Simulation summary

Q: What does GW (G₀W₀@r2SCAN) give for In3GaAl2Sb6 (space group Pmm2)?
A: The computed band gap is 0.97 eV.